{"compound": "amorphous In-Ga oxide (In:Ga = 1:1)", "system": "O atom (bonded to 2 In and 2 Ga; 3.17 Å from the defect) at an O vacancy holding one H (charge -1; as H on metal; the missing O was bonded to 3 In and 1 Ga; nearest metals Ga at 1.7 Å, In at 1.8 Å, In at 2.5 Å, Ga at 3.6 Å and Ga at 3.7 Å)", "method": "r2SCAN", "remark": "not checked against measurements; a learned potential made the glass; metals trap two of the electrons, and in HSE06 such forms are almost never as stable as charge +1; without the cell's charged background, about 0.2 eV higher per unit of positive charge; with the core hole its sign may differ", "initial-state contribution to the O 1s binding energy shift from the average over O atoms in the defect-free film [eV]": 0.14, "O 1s BE shift (initial state only, same atom, defective minus pristine) [eV]": 0.32}
{"compound": "amorphous InGaZnO4", "system": "O atom (bonded to 1 In and 2 Ga; 3.06 Å from the defect) at an O vacancy (charge 0; the missing O was bonded to 3 In and 1 Ga; nearest metals In at 1.8 Å, In at 2.0 Å, In at 2.2 Å, Ga at 2.4 Å and Ga at 3.3 Å)", "method": "r2SCAN", "remark": "not checked against measurements; a learned potential made the glass; with the core hole its sign may differ", "initial-state contribution to the O 1s binding energy shift from the average over O atoms in the defect-free film [eV]": 0.00, "O 1s BE shift (initial state only, same atom, defective minus pristine) [eV]": 0.20}